First-principles data

CuPt2Rh in I4/mmm, No. 139
functional: DFT (r2SCAN)
real permittivity ε′ at 633 nm: -24
ε″(633 nm): 34

Sn3AlIn2Au4 in P3m1, No. 156
functional: DFT (r2SCAN)
real permittivity ε′ at 633 nm: -21
ε″(633 nm): 29

TaFe4In in F-43m
functional: DFT (r2SCAN)
real permittivity ε′ at 633 nm: 2.7
ε″(633 nm): 22

W3V8Zr in P3m1, No. 156
functional: DFT (r2SCAN)
real permittivity ε′ at 633 nm: 4.5
ε″(633 nm): 37

Ni6FeMn in P4/mmm, No. 123
functional: DFT (r2SCAN)
real permittivity ε′ at 633 nm: -8.3
ε″(633 nm): 32

GaCa2 in Pnma, No. 62
functional: DFT (r2SCAN)
real permittivity ε′ at 633 nm: -3.6
ε″(633 nm): 16

Sn3Ag2Sr2 in Cmcm, No. 63
functional: DFT (r2SCAN)
real permittivity ε′ at 633 nm: 10
ε″(633 nm): 21

AlCu3 in Pnma, No. 62
functional: DFT (r2SCAN)
real permittivity ε′ at 633 nm: -16
ε″(633 nm): 7.8